DFT results

When Ni3Cu [I4/mmm] is calculated with GGA-PBEsol, the mean density of states in a window of roughly ±0.4 eV centred on E$_F$ is 1.460 states/eV per atom, the spin polarization P close to the Fermi level is -48.16 % and the largest single-site spin moment (m$_{max}$) is 0.529 μB.
When Sn replacing Zr ($\mathrm{Sn_{Zr}}$) (site 4 of 4) in Zr$_5$Te$_6$ [P$\bar{3}$m1, no. 164] (1 out of 15) is calculated with GGA-PBEsol, the mean density of states in a window of roughly ±0.4 eV centred on E$_F$ is 0.590 states/eV per atom.